Calculated properties

[HSE06 + SOC] Cu2HgSnTe2Se2 (C2, No. 5): intrinsic carrier concentration ni at T = 300 K = 9.6e+15 cm^-3, intrinsic carrier concentration ni at T = 600 K = 5e+17 cm^-3, intrinsic carrier concentration ni at T = 900 K = 3.1e+18 cm^-3
[HSE06 + SOC] ordered PtTe0.5Se1.5 (C2/m, No. 12): intrinsic carrier concentration ni at T = 300 K = 1.2e+17 cm^-3, intrinsic carrier concentration ni at T = 600 K = 5.8e+18 cm^-3, intrinsic carrier concentration ni at T = 900 K = 2.7e+19 cm^-3
[HSE06 + SOC] 3R-CuInO2: intrinsic carrier concentration ni at T = 900 K = 6.6e+15 cm^-3
[HSE06 + SOC] Pt5PbSi (P4/mmm, No. 123): intrinsic carrier concentration ni at T = 300 K = 1e+21 cm^-3, intrinsic carrier concentration ni at T = 600 K = 1e+21 cm^-3, intrinsic carrier concentration ni at T = 900 K = 1.1e+21 cm^-3
[r2SCAN + SOC] Ca2Sc2Si2O (I4/mmm, No. 139) (remark: The undoped crystal's own electrons and holes change the coefficient by 10 μV/K or more up to 10²⁰ per cm³ at 300 K, up to 10²⁰ at 600 K and up to 10²¹ at 900 K, and the second set's often at heavier doping and lower temperature too. Those values, of which some even have their sign reversed, hang on the overlap, and on giving electrons and holes the same relaxation time. r2SCAN can close a real gap): intrinsic carrier concentration ni at T = 300 K = 1.7e+20 cm^-3, intrinsic carrier concentration ni at T = 600 K = 2.2e+20 cm^-3, intrinsic carrier concentration ni at T = 900 K = 2.9e+20 cm^-3
[r2SCAN + SOC] ordered Mg0.2Cd0.8Te (I-4m2, No. 119): intrinsic carrier concentration ni at T = 900 K = 8.3e+15 cm^-3
[HSE06 + SOC] ordered Mg0.5Zn0.5SnAs2 (I-4, No. 82): intrinsic carrier concentration ni at T = 600 K = 1e+15 cm^-3, intrinsic carrier concentration ni at T = 900 K = 4.6e+16 cm^-3
[HSE06 + SOC] AuN2Te (P-1, No. 2): intrinsic carrier concentration ni at T = 600 K = 4e+15 cm^-3, intrinsic carrier concentration ni at T = 900 K = 2.5e+17 cm^-3
[r2SCAN + SOC] InBi (P4/nmm, No. 129) (remark: The undoped crystal's own electrons and holes change the coefficient by 10 μV/K or more up to 10²⁰ per cm³ at 300 K, up to 10²¹ at 600 K and up to 10²¹ at 900 K, and the second set's often at heavier doping and lower temperature too. Those values hang on the overlap, and on giving electrons and holes the same relaxation time. r2SCAN can close a real gap. HSE06 gives these bands no gap): intrinsic carrier concentration ni at T = 300 K = 2.2e+20 cm^-3, intrinsic carrier concentration ni at T = 600 K = 2.6e+20 cm^-3, intrinsic carrier concentration ni at T = 900 K = 3.4e+20 cm^-3
[HSE06 + SOC] BaLaCuSe2S (Cmcm, No. 63): intrinsic carrier concentration ni at T = 900 K = 5.6e+14 cm^-3
[HSE06 + SOC] SbSe2 (C2/m, No. 12): intrinsic carrier concentration ni at T = 600 K = 1.7e+15 cm^-3, intrinsic carrier concentration ni at T = 900 K = 1.4e+17 cm^-3
[r2SCAN + SOC] ScRhSi2 (Pnma, No. 62) (remark: The undoped crystal's own electrons and holes change the coefficient by 10 μV/K or more up to 10²¹ per cm³ at 300 K, up to 10²¹ at 600 K and up to 10²¹ at 900 K, and the second set's often at heavier doping and lower temperature too. Those values hang on the overlap, and on giving electrons and holes the same relaxation time. HSE06 gives these bands no gap): intrinsic carrier concentration ni at T = 300 K = 8.4e+20 cm^-3, intrinsic carrier concentration ni at T = 600 K = 8.8e+20 cm^-3, intrinsic carrier concentration ni at T = 900 K = 9.8e+20 cm^-3
[HSE06 + SOC] Hg2CdSe2S (Cmc21): intrinsic carrier concentration ni at T = 300 K = 6.8e+13 cm^-3, intrinsic carrier concentration ni at T = 600 K = 4.6e+16 cm^-3, intrinsic carrier concentration ni at T = 900 K = 5.6e+17 cm^-3
[r2SCAN + SOC] BaCaMgAsP (Cmc2_1, No. 36) (remark: The undoped crystal's own electrons and holes change the coefficient by 10 μV/K or more up to 10¹⁸ per cm³ at 900 K, and the second set's often at heavier doping and lower temperature too. Those values hang on the gap, and on giving electrons and holes the same relaxation time. r2SCAN usually makes a gap too narrow. HSE06 gives these bands a gap of 1.29 eV): intrinsic carrier concentration ni at T = 600 K = 1.6e+15 cm^-3, intrinsic carrier concentration ni at T = 900 K = 9.5e+16 cm^-3
[HSE06 + SOC] Sb2OTe2 (C2/m, No. 12): intrinsic carrier concentration ni at T = 300 K = 4.5e+16 cm^-3, intrinsic carrier concentration ni at T = 600 K = 4.1e+18 cm^-3, intrinsic carrier concentration ni at T = 900 K = 2.2e+19 cm^-3
[HSE06 + SOC] Hf2TlC MAX phase: intrinsic carrier concentration ni at T = 300 K = 8.3e+21 cm^-3, intrinsic carrier concentration ni at T = 600 K = 8.3e+21 cm^-3, intrinsic carrier concentration ni at T = 900 K = 8.3e+21 cm^-3